1. InAlP2 (P-4m2), La on Al's site: DFT-HSE06 d_NN(La–P) at q = 0 2.77 angstrom, displacement of La from the lattice site in charge state 0 0.03 angstrom